Simulation summary

According to RPBE//rev-vdW-DF2, the reaction Ru(cymene)(chd)(g) + 43/2 O2(g) → Ru(s) + 16 CO2(g) + 11 H2O(g) (chd: 1,3-cyclohexadiene, cymene: p-cymene) (remark: this method missed its lab check, putting depositions too far uphill) has an electronic reaction energy ΔE_r of -87.55 eV, a Gibbs free energy change at 200 °C for gaseous reactants and products each at 1 bar of -89.88 eV, a Gibbs free energy change at 300 °C for gaseous reactants and products each at 1 bar of -90.47 eV and a Gibbs free energy change at 400 °C for gaseous reactants and products each at 1 bar of -91.06 eV. According to optB88-vdW//rev-vdW-DF2, the reaction Mo(N(CH3)2)4(g) → Mo(s) + 4 CH3NCH2(g) + 2 H2(g) (remark: this method missed its lab check, putting depositions too far uphill) has an electronic reaction energy ΔE_r of 3.36 eV, a Gibbs free energy change at 200 °C for gaseous reactants and products each at 1 bar of -0.82 eV, a Gibbs free energy change at 300 °C for gaseous reactants and products each at 1 bar of -1.55 eV and a Gibbs free energy change at 400 °C for gaseous reactants and products each at 1 bar of -2.29 eV. According to r2SCAN+rVV10//rev-vdW-DF2, the reaction Rh(acac)(CO)2(g) + 1/2 BH3(g) → Rh(s) + 1/2 BH2OC(CH3)(CHC(CH3)(O))(g) + 2 CHCOH(g) + 1/2 CO2(g) (acac: acetylacetonate) (remark: this method missed its lab check, putting depositions too far uphill) has an electronic reaction energy ΔE_r of 4.29 eV, a Gibbs free energy change at 200 °C for gaseous reactants and products each at 1 bar of 3.03 eV, a Gibbs free energy change at 300 °C for gaseous reactants and products each at 1 bar of 2.79 eV and a Gibbs free energy change at 400 °C for gaseous reactants and products each at 1 bar of 2.54 eV. At the rev-vdW-DF2 level, the reaction IrCp(CO)2(g) + 1/2 CH3CH2OH(g) → Ir(s) + CpH(g) + 1/2 CH3CHO(g) + 2 CO(g) (remark: this method missed its lab check, putting depositions too far uphill) shows an electronic reaction energy ΔE_r of 1.61 eV, a Gibbs free energy change at 200 °C for gaseous reactants and products each at 1 bar of 0.03 eV, a Gibbs free energy change at 300 °C for gaseous reactants and products each at 1 bar of -0.26 eV and a Gibbs free energy change at 400 °C for gaseous reactants and products each at 1 bar of -0.55 eV.